With r2SCAN+rVV10, we obtain for interstitial N at the coincidence interface of Si-terminated CoSi2(111) with two sheets of graphene (one solute atom in 1.10 nm², cells matched 3:7 at the surfaces, in-plane twist 10.9°, graphene strains 0.1% and 0.1%) (remark: not checked against measurements; an idealized interface, with no sites tried inside the graphene) a free-surface segregation energy from its most stable form, which pushes one Co off its site into an interstice, in bulk CoSi2 (negative if bound) (solute on the CoSi2 fracture surface) of -1.20 eV. Calculations on N_i at the CoSi₂(111)/Ti(0001) CSL interface (Si-terminated CoSi₂) (areal solute density 1/0.86 nm⁻², commensurate 7:12 surface cells, θ = 10.9°, ε(Ti) = -2.2%, -2.2%) with DFT (r2SCAN) (remark: not checked against measurements; an idealized interface, with no sites tried inside the Ti; the partner has distorted; the fracture surfaces are metastable; the host has moments that may be an artifact; the interface was relaxed in a higher electronic state; the conductor would break within itself first) yield a free-surface segregation energy from its most stable form, which pushes one Co off its site into an interstice, in bulk CoSi2 (negative if bound) (solute on the Ti fracture surface) of -5.04 eV.